Calculated properties

tetragonal Al$_2$SnTe (aluminum tin telluride) (I$\bar{4}$2d)
functional: LDA
remark: doubtful
electron effective mass m*: 0.07 m_e

In2Ga2AsSb3 (Pmm2), +1% biaxial strain in the (100) plane
functional: r2SCAN
remark: without LO-TO splitting
highest Γ-point phonon frequency: 223 1/cm

monoclinic Ga$_2$Li$_2$S$_3$Se (C2)
functional: rVV10
mean atomic volume: 21.2 A^3/atom

trigonal Sn$_2$NbS$_2$Se$_4$ (P3m1)
functional: r²SCAN+rVV10
mean atomic volume: 23.9 A^3/atom

tetragonal intermetallic TiNbPd$_2$ (P4/mmm)
functional: r2SCAN
softest optical mode frequency at q = 0 (negative if unstable): 107.0 1/cm

tetragonal Cu$_2$Sc$_2$Ba$_3$O$_5$S$_2$ (I4/mmm), under uniaxial strain of -2.25% in the [001] direction
functional: PBEsol
static ε$_r$: 23.5

tetragonal intermetallic YTa$_2$Ni$_2$ (I4/mmm)
functional: MACE-MPA-0 (machine-learned potential)
mean atomic volume: 18.0 A^3/atom

monoclinic intermetallic Pd$_{10}$ZnHg (C2/m)
functional: HISS
N(E) within ~0.4 eV of E$_F$: 0.688 states/eV per atom
enthalpy of mixing ΔH$_{mix}$ from the C2/m end members Pd$_5$Zn and Pd$_5$Hg: -0.172 meV atom⁻¹

tetragonal Al$_5$P$_2$AsN$_2$ (I$\bar{4}$m2), external pressure of 3 GPa
functional: HSE06
computed E$_g$^dir: 2.491 eV

Sr2RuRhFe2Si4 (C222)
functional: r²SCAN+rVV10
N(E) within ~0.2 eV of E$_F$: 0.604 states/eV per atom

tetragonal intermetallic Pt$_5$Au (P4/mmm), ε$_{biax}$ = -2.4% in the (001) plane
functional: optB88-vdW
N(E) within ~0.2 eV of E$_F$: 1.463 states/eV per atom
average of the two in-plane principal stresses (tension taken as positive): -5.319 GPa

γ′-Ni$_3$Ti
functional: MS-PBEl
N(E) within ~0.2 eV of E$_F$: 0.339 states/eV per atom
⟨v$_F$⟩: 2.269 10⁵ m/s

tetragonal Mg$_2$Rb$_2$H$_4$ClF (I4/mmm)
functional: PBEsol
remark: doubtful: the cell and its end members may not have kept one structure
enthalpy of mixing ΔH$_{mix}$ from the P4/mmm end members RbMgH$_2$F and RbMgH$_2$Cl: 19.59 meV atom⁻¹

orthorhombic intermetallic Ca$_2$Pt$_3$Au$_3$Al$_4$ (Cmmm)
functional: PBEsol
remark: doubtful
N(E) within ~0.4 eV of E$_F$: 0.440 states/eV per atom

orthorhombic Al$_3$GaAs$_3$Sb (Pmm2)
functional: PBEsol
formation energy from the elements: -0.30 eV/atom

rhombohedral intermetallic Hf$_2$Mn$_3$Ga (R$\bar{3}$m), ε$_{biax}$ = -0.5% in the (0001) plane
functional: PET-OMat-S (machine-learned potential)
softest optical mode frequency at q = 0 (negative if unstable): 122.7 1/cm